Simulation summary

BaOsAsO6 (space group P312) was studied in DFT (r2SCAN) (remark: not the ground state), where its formation energy per atom equals -1.78 eV/atom. ZrMo2N3 (space group P4/mmm) was studied in DFT (LDA) (remark: doubtful: it includes the strain energy of another functional's geometry), where its formation energy per atom equals -1.02 eV/atom. Within r2SCAN+D3(BJ)-ATM+SOC, SrCaMgPBi (space group Cmc21) is found to have a formation energy per atom of -1.09 eV/atom. Within r2SCAN+D3(BJ)-ATM, NaAg2ScCl6 (space group R-3) is found to have a formation energy per atom of -1.69 eV/atom. Within revTPSS, In2PBi (space group I-42d) (remark: doubtful: it includes the strain energy of another functional's geometry) is found to have a formation energy per atom of 0.02 eV/atom. Within DFT (r2SCAN), Y3S2 (space group R-3m) is found to have a formation energy per atom of -1.85 eV/atom. Ti2MoAu (space group Ama2) was studied in PET-OMAD-S (machine-learned potential), where its formation energy per atom equals -0.27 eV/atom. Within DFT (LDA), HfZrTiN2 (space group R3m) is found to have a formation energy per atom of -1.79 eV/atom. AlGe3C3N (space group Pm) was studied in PET-OMat-S (machine-learned potential), where its formation energy per atom equals 0.03 eV/atom. Ga3AlN3P (space group P3m1) was studied in SevenNet-0 (machine-learned potential), where its formation energy per atom equals -0.35 eV/atom. ordered LiGaSe0.5Te1.5 (space group C2) was studied in DFT (LDA), where its formation energy per atom equals -0.66 eV/atom. AgIn4Sb (space group C2/m) was studied in hybrid DFT (HSE06) (remark: doubtful: it includes the strain energy of another functional's geometry), where its formation energy per atom equals 0.08 eV/atom. CaWS4 (space group I41/a) was studied in vdW-DF3-opt1, where its formation energy per atom equals -1.05 eV/atom. Au3NbSe3Te (space group R3m) was studied in DFT (PBEsol), where its formation energy per atom equals -0.29 eV/atom. Within DFT (LDA), CdZn2STe2 (space group C222) (remark: doubtful: it includes the strain energy of another functional's geometry) is found to have a formation energy per atom of -0.33 eV/atom. SrCoIn2 (space group Cmcm) was studied in DFT (PBEsol), where its formation energy per atom equals -0.18 eV/atom.